DFT results

Within RPBE, Bi at the Σ9 (221)[1-10] symmetric tilt grain boundary in fcc Cu (one solute atom per 0.77 nm²) (remark: only its sign in r2SCAN was checked against measurements) is found to have a Rice-Wang change in the work of separation per solute atom (negative if embrittling) (solute at its most stable site on either fracture surface) of -1.96 eV. HNMe2 adsorbed on Co(0001), with a full layer of H in fcc hollows (coverage 1.19 per nm², reacted: C2H8N (with H from the surface, unbound)) was studied in r2SCAN+rVV10 (remark: not checked against measurements; other products may be lower), where its reactive adsorption energy from the gas (negative if exothermic) equals -0.53 eV. Within r2SCAN+SOC + Boltzmann transport with a constant mean free path, CaCdPb in P-62m (r2SCAN structure) (remark: not checked against measurements) is found to have a transverse orbital magnetoresistance Δρ/ρ (averaged over three axes, with field times mean free path at 100 T nm) of 1.4 %, a transverse orbital magnetoresistance Δρ/ρ (averaged over three axes, with field times mean free path at 1000 T nm) of 62 %, a longitudinal orbital magnetoresistance Δρ/ρ (averaged over three axes, with field times mean free path at 100 T nm) of 0.48 % and a longitudinal orbital magnetoresistance Δρ/ρ (averaged over three axes, with field times mean free path at 1000 T nm) of 12 %. Within HSE06 on r2SCAN geometries, an O atom (bonded to 1 In, 2 Ga and 1 Zn; 3.48 Å from the defect) at interstitial H (charge +1; as a hydroxyl; nearest metals Zn at 2.4 Å, Zn at 2.4 Å, In at 2.5 Å, Ga at 2.6 Å and Ga at 2.9 Å) in a-InGaZnO4 (cooling rate 3 K/ps) (remark: such values missed their lab check; a learned potential made the glass; includes a lasting rearrangement of the glass) is found to have a quadrupole coupling C_Q of ¹⁷O of 2.12 MHz. Within HSE06 hybrid DFT, polar orthorhombic (space group No. 29) ZrO2 co-substituted with La (6.25% of cation sites) and Ge (3.12% of cation sites) plus compensating O-site vacancies (1.56% of O sites) (zero stress, one Zr29La2GeO63 special quasirandom structure (SQS)) (remark: not checked against measurements; the polar phase is strongly distorted; uncertain, as one strain is very soft) is found to have a Hill bulk modulus of 186 GPa and a Hill shear modulus of 72 GPa. Within B2GP-PLYP-D3(BJ)//ωB97X-D3(BJ), the gas-phase dissociation Hf(NHMe)4 → Hf(NHMe)3 + NHMe (remark: not checked against measurements) is found to have a bond dissociation energy at 0 K of 4.32 eV. Within ωB97X-D3(BJ), gaseous MgCl(SH)⁻ (doublet, anion of: chloro(sulfanyl)magnesium) is found to have a harmonic wavenumber (mode 1 of 6 in ascending order) of 103 cm-1, a harmonic wavenumber (mode 2 of 6 in ascending order) of 203 cm-1, a harmonic wavenumber (mode 3 of 6 in ascending order) of 329 cm-1, a harmonic wavenumber (mode 4 of 6 in ascending order) of 394 cm-1, a harmonic wavenumber (mode 5 of 6 in ascending order) of 478 cm-1 and a harmonic wavenumber (mode 6 of 6 in ascending order) of 2733 cm-1. An O atom (bonded to 1 In, 2 Ga and 1 Zn; to 1 In and 2 Ga without the defect; 3.91 Å from the defect) at interstitial H (charge +1; as a hydroxyl; nearest metals Zn at 2.5 Å, Zn at 2.7 Å, Zn at 2.8 Å, In at 2.9 Å and Ga at 3.6 Å) in amorphous mixed oxide of indium, gallium and zinc in the atomic proportions 4:2:3 was studied in r2SCAN meta-GGA (remark: not checked against measurements; a learned potential made the glass; without the cell's charged background, about 0.2 eV higher per unit of positive charge; with the core hole its sign may differ), where its initial-state O 1s binding-energy shift (relative to its element's mean in the defect-free film) equals 0.19 eV and its initial-state O 1s binding-energy shift (relative to the same atom without the defect) equals 0.01 eV. polar orthorhombic (Pca21) ZrO2 with Ba on 3.12% of the cation sites and compensating vacancies on 1.56% of the O sites ((111) film at -3% biaxial strain, one quasi-random Zr31BaO63 cell, uniform polarization reversal with oxygen crossing the cation planes, through Pbcm) was studied in r2SCAN+rVV10, where its volume per cation site (at the transition state) equals 32.61 Å³ and its theoretical band gap (at the transition state) equals 4.0 eV. Within r2SCAN ΔSCF on HSE06 geometries, an O atom (bonded to 2 Zn at 1.94 to 2.11 Å and 2 In at 2.17 to 2.20 Å; 7.0 Å into the amorphous In3GaZn2O8 from the interface) in a stack of amorphous Al2O3 film on amorphous In3GaZn2O8 (remark: atoms' shifts narrowly missed their lab check; one small model of the interface) is found to have a core-level O 1s binding-energy shift (relative to the mean line inside the amorphous In3GaZn2O8) of -0.15 eV. Si-Si bond cleavage in SiH(SiH3)F-SiH3 (a cluster model of silicon) by OH⁻ in aqueous solution (microsolvated by 3 extra waters, 1 mol/L etchant, associative route) was studied in r2SCAN-D4/SMD//B3LYP-D4 (remark: this method missed its lab check; the change with temperature is unreliable; rough, as its top isn't a saddle), where its log10 of the Eyring rate per bond in s⁻¹ (80 °C, 1 mol/L of etchant) equals 6.4. the process ScI2(g) + e⁻ → ScI(g) + I⁺(g) + 2e⁻ was studied in B2GP-PLYP-D3(BJ)//ωB97X-D3(BJ) (remark: not checked against measurements; includes a large, rough spin-orbit shift; a ground state's spin is unsure), where its thermochemical threshold energy at 0 K equals 13.99 eV. An In atom (with a share of the trapped electrons; neighbours O at 2.20, 2.23 and 2.25 Å; nearest metal Zn at 2.72 Å; 1.54 Å from the defect) at an O vacancy (charge 0; the missing O was bonded to 3 In and 1 Zn; nearest metals In at 1.5 Å, Zn at 1.8 Å, In at 2.3 Å, In at 2.9 Å and Zn at 3.3 Å) in amorphous mixed oxide of indium, gallium and zinc in the atomic proportions 5:1:6 was studied in r2SCAN meta-GGA (remark: a learned potential made the glass), where its gain of s electrons in the atom's sphere (relative to the same atom without the defect) equals 0.21. The vacancy–H complex (V_N–H_i) in β-trisilicon tetranitride (charge -3, spin 1/2, on the N site with 3 Si at a mean 1.74 Å, about Cs symmetry, nucleus: N with 3 Si at 1.68 to 2.06 Å, 2.06 Å from the atom with the most spin) was studied in HSE06 hybrid DFT, where its principal ¹⁴N hyperfine value (smallest in size) equals 36.8 MHz, its principal ¹⁴N hyperfine value (middle in size) equals 36.9 MHz, its principal ¹⁴N hyperfine value (largest in size) equals 42.4 MHz and its core-polarization part of the isotropic ¹⁴N hyperfine coupling equals -1.14 MHz. Within ωB97M-V/C-PCM//B3LYP-D4, the aqueous cleavage of the In-O bond of In(OH)2(H2O)-OZn(OH)(H2O)2 (a cluster model of an oxide of In, Ga, Zn or Sn, such as IGZO or ITO) by H3PO4 (3 further explicit waters, etchant at 1 mol/L, a path on which the metal first binds the new group) (remark: this method missed its lab check; the metal has fewer neighbors than in many solids, so may react far more easily than its film; the metal may hold too few waters; ωB97M-V's barriers on metals are below measured ones; forms with a further bridge, which can be much lower, were left out) is found to have a Gibbs energy barrier at 25 °C (largest rise from the reactants or any minimum reached first) of 39.0 kJ/mol and a log10 of the Eyring rate per bond in s⁻¹ (25 °C, 1 mol/L of etchant) of 6.0. One impact of a neutral 50 eV Ar atom on bare Si(100) p(2x2) slab with tilted dimers (incident at 55° from the normal, on a line that passes 0.80 Å from Si at the top and 1.31 Å from Si 1.4 Å below the top, slab at 0 K, at the moment of the greatest force on the projectile) was studied in PBEsol on r2SCAN geometries (remark: not checked against measurements; one trajectory, not a mean), where its potential energy (relative to the slab at rest and the projectile far away) equals 12.53 eV.